We ran diffusion Monte Carlo on cohesion (with LDA's fixed nodes, against r2SCAN) on BeZr2O2N2 [P21212] and found that its cohesive energy correction ΔE_coh from diffusion quantum Monte Carlo is 0.04 eV per atom.
We ran diffusion Monte Carlo on cohesion (with LDA's fixed nodes, against r2SCAN) on CaB2C2 [I4/mcm] and found that its cohesive energy correction ΔE_coh from diffusion quantum Monte Carlo is -0.14 eV per atom.